formula; symmetry; theory; result
AgC12N2H8Cl; C2; r2SCAN+rVV10; "elastic tensor component C11 37.5 GPa; elastic tensor component C12 10.2 GPa; elastic tensor component C13 12.4 GPa; elastic tensor component C22 34.4 GPa; elastic tensor component C23 16.4 GPa; elastic tensor component C33 22.8 GPa"
C8H10N4O5; P-1, triclinic; r2SCAN+rVV10; "elastic tensor component C45 -2.0 GPa; elastic tensor component C46 -1.5 GPa; elastic tensor component C56 -1.4 GPa"
lanthanum tin iodide La2SnI2; P-3m1, trigonal; HSE06; "theoretical minimum direct band gap 0.66 eV; bandgap calculated with spin–orbit coupling (SOC) 0.27 eV; theoretical Eg^dir (with SOC) 0.62 eV"
Ru2MoAl intermetallic; P4/mmm, tetragonal; r²SCAN; "average partial charge on ruthenium by Bader partitioning -1.38 e; average partial charge on molybdenum by Bader partitioning 0.72 e; average partial charge on aluminum by Bader partitioning 2.04 e"
C12H16Cl2CuN4O2; P-1, triclinic; r2SCAN+rVV10 shifted to the HSE06 gap; "n(0) 1.73; high-frequency dielectric constant 2.99; real refractive index (589 nm) 1.76; long-wavelength birefringence 0.239; Δn(589 nm) 0.257; reciprocal dispersive power 28"
La2Zn intermetallic; Pnma, orthorhombic; r²SCAN; "unscreened Drude plasma frequency ħω_p 1.78 eV; lowest principal unscreened plasma frequency 1.73 eV; lowest plasmon energy ħω_pl 11.40 eV; plasmonic figure of merit −ε′/ε″ at 633 nm 0.38; solar absorptivity of the opaque material 33 %; T_vis of a 10 nm film 19 %"
magnesium rhodium platinum silicide Mg4RhPtSi2; P-6m2, hexagonal; r²SCAN; N(EF) 0.16 per eV per atom
Nb4W3Cr intermetallic; P4/mmm, tetragonal; r²SCAN; Cr spin moment magnitude (with SOC) 1.00 μB